cubic ordered Cd0.5Hg0.5V2O4 [F-43m] by SevenNet-l3i5 (machine-learned potential) (remark: not the ground state) => lowest Γ-point phonon frequency excluding acoustic modes (imaginary reported as negative) -42.10 cm-1
rhombohedral NiRuSi4 [R-3m], at 4.5 GPa by PBEsol => relative volume variation -2.547 %
trigonal ordered WVS2.5Se1.5 [P3m1] by PW91 => N(E) within ~0.4 eV of EF 0.277 states/eV per atom, DOS spin polarization near EF -12.41 %, highest spin moment of any atom 0.715 μ_B
hexagonal Fe2InSb [P-6m2] by rSCAN => N(E) within ~0.4 eV of EF 0.516 states/eV per atom, DOS spin polarization near EF -21.85 %, highest spin moment of any atom 2.583 μ_B
monoclinic ordered Cd0.875Hg0.125Se [Cm] by PBEsol => ⟨dNN⟩ (Se site, 4-fold coordination) 2.641 Å
monoclinic ordered Ta0.5Nb1.5CN [Cm], -2% uniaxial strain along [010] by PBE => N(E) within ~0.2 eV of EF 0.415 states/eV per atom
orthorhombic Ge2NiRu [Pmn21], -3% biaxial strain in the (010) plane by PET-OMat-S+D3(BJ) (machine-learned potential) => V/N 13.7 Å^3/atom
fcc iridium by WC => N(E) within ~0.2 eV of EF 0.903 states/eV per atom, mean carrier speed at the Fermi energy 8.002 10⁵ m/s, Voigt–Reuss–Hill shear modulus 237.6 GPa, Young's modulus E in the Hill approximation 589.7 GPa, C11 630.1 GPa, C12 254.5 GPa [experimental value: shear modulus = 210 GPa (fcc), Young's modulus = 510 GPa, C11 = 590 GPa (fcc), C12 = 242 GPa (fcc, 298 K)]